Measurements on CdIn2Se4 (I-4) find a density of 5.54 g/cm³ (β) and a = 5.81, c = 11.62 Å (β). With GGA-PBE, we obtain for defect chalcopyrite cadmium indium selenide a ρ of 5.134 g/cc, a nearest-neighbor distance averaged over all atoms of 2.647 Å, a cell length a of 6.007 Å, a c-axis length of 11.80 Å and an avg. distance from In to its 4 NNs of 2.640 Å.